Formula  Symmetry  System  Functional  Remark  Result
AlF2(a) → AlF(a) + F(a) on the Al-terminated (100) face of NiAl  -  -  optB88-vdW//rev-vdW-DF2  this method puts whole depositions too far uphill  reaction energy E_rxn, non-interacting separate adsorbates -0.38 eV
the gas-phase dissociation LaCp2H⁺ (rearranged) → LaCpH + Cp⁺  -  -  ωB97M-V//ωB97X-D3(BJ)  not checked against measurements  ΔE_diss(0 K) 6.20 eV
zirconium disilicide (ZrSi2)  Cmcm  vacancy-mediated migration of Re, on Zr's site, paired with a vacancy of Zr, axes c < a < b, rich limits set by the pure elements or spontaneous vacancies, ignoring other compounds  r2SCAN  this method missed its lab check; an upper bound; diffusion in real samples may be far faster  diffusion activation energy at the equilibrium vacancy concentration under Zr-rich conditions 6.78 eV; diffusion activation energy at the equilibrium vacancy concentration under Si-rich conditions 5.20 eV
cassiterite (stannic oxide)  -  Sn vacancy, net spin 1 μB at charge -3 and 0 μB at charge -4  DD-r2SCAN  an unsure charge correction  (3−/4−) thermodynamic transition level above the valence band edge 3.15 eV; (3−/4−) thermodynamic transition level below the conduction band edge 0.84 eV
hydroxylated m-HfO2(-111) surface (OH coverage: 2.3 nm⁻² terminal, 2.3 nm⁻² bridging)  -  band of the symmetric Si-C stretch of CH3 bonded to Si (one mode per cell) at the reacting site after the step O-H* + SiMe3Cl → O-SiMe3* + HCl, 1.3 nm² cell  PBEsol  not checked against measurements; the product may have lower forms  IR band intensity per simulation cell (electric field along the surface normal) 0.6 km/mol
(0001) surface of β-Si3N4 bearing 6.0 NH2 and 6.0 NH per square nanometer  -  band of the Hf-N stretch of NH2 bonded to Hf (the lower in wavenumber of 2 such; one mode per cell) at the reacting site before the step N-HfCl(NH2)2* + NH3 → N-Hf(NH2)3* + HCl (earlier: HfCl4 binds at N-H and loses Cl as HCl, then NH3 replaces the grafted group's Cl with NH2, releasing HCl (twice)), 1.5 nm² cell  rev-vdW-DF2  such values missed their lab check in r2SCAN+rVV10; less sure, as it couples to atoms that were held  harmonic vibrational frequency 471 1/cm
orthorhombic (Pca2_1) Hf0.5Zr0.5O2(001) ferroelectric capacitor with Ti-terminated TiN(111) electrodes at zero bias  -  8 cation planes thick, ordered alloy, rock-salt TiN strained to fit the film, abrupt single-domain model, polarization counted from cubic fluorite, with 1/2 O added for each outermost cation at its top interface, polarized away from the top interface  RPBE on r2SCAN+rVV10 geometries  not checked against measurements; the film became distorted at an interface  out-of-plane E-field in the film (negative if depolarizing) -2.1 MV/cm
α-quartz silicon dioxide  P3_221  Sc substitutional on Si  DD-RSH-CAM  less sure for a partly filled d or f shell; the carriers may be the host's own; a charge may not be stable; the host's gap may be too wide; this method missed its lab check  (+/0) thermodynamic transition level above the valence band edge 2.97 eV; (+/0) thermodynamic transition level below the conduction band edge 8.00 eV
aluminum nitride (AlN)  P6_3mc  periodically ordered alloy containing 1 Te_N per 8 N lattice sites, wurtzite structure, neutral Al8N7Te cell of symmetry P3m1, in tension along [0001], other stresses relaxed  r2SCAN  -  tensile stress (true) at 1% extension 3.21 GPa; tensile stress (true) at 2.5% extension 7.87 GPa; tensile stress (true) at 5% extension 15.0 GPa; tensile stress (true) at 6.2% extension 18.0 GPa; tensile stress (true) at 7.5% extension 20.7 GPa; tensile stress (true) at 8.8% extension 22.3 GPa
amorphous oxide of Ga and Zn in the atomic ratio 1:2  -  Ga atom (bonded to 4 O; 3.05 Å from the defect) at interstitial H (charge -1; as H on metal; nearest metals Zn at 1.6 Å, Zn at 1.6 Å, Ga at 3.0 Å, Zn at 3.5 Å and Zn at 3.6 Å)  r2SCAN  such values missed their lab check; a learned potential made the glass; usually not the lowest form at this charge; includes a lasting rearrangement of the glass  quadrupole interaction constant C_Q of the ⁷¹Ga nucleus -11.7 MHz; asymmetry parameter of the nuclear quadrupole interaction 0.30
substitutional La on the Mo site in amorphous Mo2C  -  mean over sites  PBEsol on r2SCAN geometries  not checked against measurements; a learned potential made the glass  substitutional formation energy referenced to bulk La and bulk Mo 2.29 eV
amorphous In-Zn oxide (In:Zn = 5:1)  -  O atom (of a hydroxyl; neighbours In at 2.14 Å (which has 5 O), In at 2.22 Å (6 O), In at 2.33 Å (5 O); H at 1.001 Å; 1.0 Å from the defect) at interstitial H (charge +1; as a hydroxyl; nearest metals In at 2.5 Å, In at 2.6 Å, In at 2.7 Å, In at 2.9 Å and In at 3.0 Å), 1 eV broadening, energy scale calibrated to ZnO's measured peak  LAK with a full core hole on r2SCAN geometries  such values missed their lab check; a learned potential made the glass  E_onset (O K-edge, σ = 0.25 Mb) 533.56 eV; O K-edge XAS centroid (528–548 eV) 539.36 eV; photon energy of the 1st of 2 absorption maxima at the oxygen K edge 535.1 eV; O K-edge absorption peak energy (2nd of 2 peaks) 539.1 eV
interstitial H near the interface of Al2O3 on In0.5Ga0.5As(110)  -  6.0 Å into the amorphous Al2O3 from interface 2, the lower (110) face of In0.5Ga0.5As against Al2O3, bonded to 1 O at charge +1, bonded to 2 Al at charge -1  TASK  one site in one model; includes a wider rearrangement of the stack; its depth differs with its charge; the same calculation in HSE06 missed its lab check  +1/-1 trap level above the In0.5Ga0.5As valence band edge 0.03 eV
Nb  Im-3m  Ag on Nb's site  PBEsol on r2SCAN geometries  not checked against measurements  E_sol(Ag) vs. bulk Ag 0.41 eV
alpha-Al2O3  R-3c  Ga on Al's site next to Mg on Al's site, charge 0, spin 1/2, about C1 symmetry, nucleus: O with 2 Al at 1.84 to 1.95 Å and 1 Mg at 2.02 Å, with the most spin  r2SCAN on HSE06 geometries  -  ¹⁷O quadrupolar coupling constant C_Q -10.9 MHz; spin density integrated over the atom's Voronoi cell 0.598 electrons
H2O2(ad) → OOH(ad) + H(ad) on Cp/Ir(111) (Cp precoverage 1.9 × 10¹⁴ cm⁻²)  -  1.61 nm² cell  harmonic transition-state theory on optB88-vdW//rev-vdW-DF2  the same calculation in rev-vdW-DF2 missed its lab check on clean surfaces' barriers; the layer has a lower arrangement that the search missed  log10 of the forward rate constant in s⁻¹ at 200 °C 9.8; log10 of the forward rate constant in s⁻¹ at 300 °C 10.2; log10 of the forward rate constant in s⁻¹ at 400 °C 10.6
Si2N2O  Cmc21  Al on Si's site next to P on Si's site, charge -1, spin 1/2, about C1 symmetry, nucleus: Si with 1 O at 1.62 Å and 3 N at 1.70 to 1.72 Å, 3.03 Å from the atom with the most spin  r2SCAN on HSE06 geometries  this charge is never the stable one; the isotropic part lacks core polarization  isotropic HFCC of ²⁹Si 7.69 MHz; ²⁹Si anisotropic HFCC A_aniso (A∥ = A_iso + 2A_aniso) -1.58 MHz
intermediate in the aqueous cleavage of the Si-C bond of Si(OH)3-CH3 (a cluster model of a low-k organosilicate) by HF  -  no further explicit waters, etchant at 1 mol/L, associative path; at this point: adduct  ωB97M-V/SMD//B3LYP-D4  -  Wiberg bond order (WBO) of the silicon–carbon bond to the leaving group 0.78; partial charge on the central Si from IAO population analysis 1.85 e; q_IAO(leaving C) -0.94 e; WBI(Si–F, new bond) 0.48
ordered Hf0.5Zr0.5O2  Pc  complex of a Sc substitutional on Hf and a F substitutional on O, polar orthorhombic phase, Hf and Zr in alternate (001) planes, charge +1, spin 1/2, on the O site with 2 Hf and 1 Zr at a mean 2.11 Å, about C1 symmetry, nucleus: O with 1 Hf at 2.02 Å, 1 Zr at 2.13 Å and 1 Sc at 2.14 Å, 2.78 Å from the atom with the most spin  PBEsol on HSE06 geometries  a lower, rearranged state exists  isotropic ¹⁷O HFCC -3.38 MHz; axial component of the ¹⁷O hyperfine tensor, (A∥ − A_iso)/2 -5.17 MHz; ¹⁷O quadrupolar coupling constant C_Q 1.49 MHz; spin density integrated over the atom's Voronoi cell 0.032 electrons
bare Ta(110) substrate  -  ordered monolayer of the thiol C12H23F3S (R-SH → RS* + ½ H2, R = 12,12,12-trifluorododecyl), 4.35 molecules per nm², 1 per cell  rev-vdW-DF2  -  N_gauche in the tails 0 per cell; average number of molecule–surface bonds 4 per molecule; mean bonding distance between sulfur in the molecule and tantalum in the surface 2.59 Å
C  Fd-3m  Be on C's site next to O on C's site, charge -1, Cs symmetry  r2SCAN  -  interatomic distance d_O–C from the defect O, averaged over 2 adjacent C atoms 1.457 Å; Be–O bond length at the defect 1.616 Å; total spin magnetic moment 1 μ_B
adlayer of cod on Al/Cu-terminated η2-CuAl(001) (axes b < c < a)  -  1.23 nm² cell, cod: 1,5-cyclooctadiene  r2SCAN+rVV10//rev-vdW-DF2  not checked against measurements; the surface itself rearranges  coverage-averaged adsorption energy at 3.2/nm², per adsorbate, negative when stable -1.04 eV
Si dangling bond (backed by three Si) with Al in place of the Si near the interface of SiO2 on Si0.75Ge0.25(001) strained to Si  -  0.8 Å into the Si0.75Ge0.25 from interface 2  HSE06  one site in one model  total spin moment in charge state -1 1 μ_B; nearest-neighbor distance of the Al atom, to Si, charge state -1 2.409 Å; intrinsic atomic orbital charge, Al atom, q = -1 0.00 e; Hirshfeld spin on the main spin-bearing atom, Al, q = -1 0.32 μ_B
silicon carbide (SiC)  P6_3mc  Na interstitial at the (6,2) double Shockley stacking fault on the (0001) plane, 4H polytype, Zhdanov numbers counted towards the Si face, charge +1  PBEsol on rescaled r2SCAN geometries (VASP)  not checked against measurements; the roomier sites of the hexagonal layers at the fault's edges weren't tried; uncertain by about 0.01 eV from the potential step across the fault  ΔE_seg, lowest-energy site close to the fault middle, measured from the energetically favoured side of the polar fault, negative when bound 1.336 eV
the transition state of the gas-phase ligand exchange Ru(CH2CHCH2)2(cod) + BH3 → RuH(CH2CHCH2)(cod) + BH2CH2CHCH2  -  singlet path, step 1 of 2; cod: 1,5-cyclooctadiene  ωB97X-D3(BJ)  -  r(B–C) for the bond made in the reaction 1.89 Å; MBO of the B–C bond that forms in the reaction 0.60
Ag diffusion along the Σ3(112)[1-10] symmetric tilt GB in fcc Rh  -  -  PBEsol  the same calculation in r2SCAN missed its lab check  migration energy of the substitutional silver–rhodium vacancy complex along [1-10] 1.29 eV; migration energy of the substitutional silver–rhodium vacancy complex along [11-1] 1.48 eV; E_m(Ag_i) along [1-10], interstitial or interstitialcy 1.02 eV; E_m(Ag_i) along [11-1], interstitial or interstitialcy 1.06 eV
gaseous Rh(C4H6)  -  name: (butadiene)rhodium  binary-encounter-Bethe (BEB) theory on G0W0 levels//ωB97X-D3(BJ)  not checked against measurements  maximum total EI cross section 19.7 Å²; electron impact energy at maximum σ_ion 69 eV
clean (111) surface of copper  -  one impact of a neutral 5 eV Cl atom, incident along the normal, on a line that passes 0.71 Å from Cu at the top and 1.90 Å from Cu at the top, slab at 0 K, depths below the host's highest atom, negative above it  r2SCAN molecular dynamics  the total energy wasn't well conserved; one trajectory, not a mean  slab kinetic energy at 1.3 fs 0.00 eV; slab kinetic energy at 11.4 fs 0.01 eV; slab kinetic energy at 21 fs 0.02 eV; slab kinetic energy at 31.9 fs 1.18 eV; slab kinetic energy at 34.1 fs 2.21 eV; slab kinetic energy at 53.8 fs 3.29 eV
hydroxylated h-La2O3(0001) with 10.0 OH nm⁻²  -  N atom (in C4H13N2OZr; bonded to 2 C and Zr; accepting an H bond from O; one of 2 alike) of the adsorbed product of the step O-Zr(NMe2)3* + H2O → O-Zr(NMe2)2(OH)* + HNMe2 (earlier: Zr(NMe2)4 binds at O-H and loses NMe2 as HNMe2), coverage 0.83 per nm²  r2SCAN on r2SCAN+rVV10 geometries  one of several forms of this termination; the surface is metastable, as it has a lower form; the product may have lower forms  net Bader charge of the nitrogen atom in the ground state -1.30 e; range of initial-state N 1s core-level shifts among like atoms (max − min) 0.14 eV
MoCp2Cl2 adsorbed on Mo(110) precovered with 1.7 (Cp) per nm²  -  1.75 nm² cell  rev-vdW-DF2  this method missed its lab check on clean surfaces; an adsorbed state may be short-lived  adsorption energy (negative values indicate binding) -2.54 eV
amorphous indium gallium zinc oxide with an atomic ratio of In:Ga:Zn = 2:1:2  -  O atom (bonded to 2 In and 1 Zn; 3.36 Å from the defect) at interstitial H (charge +1; as a hydroxyl; nearest metals In at 2.6 Å, In at 2.7 Å, Ga at 2.7 Å, In at 2.8 Å and In at 3.0 Å)  r2SCAN  not checked against measurements; a learned potential made the glass; without the cell's charged background, about 0.2 eV higher per unit of positive charge; with the core hole its sign may differ  O 1s binding energy shift in the initial-state approximation, relative to the O mean in the pristine film -0.11 eV; O 1s BE shift (initial state only, same atom, defective minus pristine) 0.09 eV
monoclinic zirconium dioxide  P2_1/c  complex of an O interstitial and a Ta substitutional on Zr, charge 0, spin 1/2, about C1 symmetry, nucleus: O with 2 O at 2.03 to 2.30 Å and 3 Zr at 2.11 to 2.38 Å, part of the defect and with the most spin  HSE06  this charge is never the stable one  spin-up minus spin-down p occupation in the atom's PAW sphere 0.505 electrons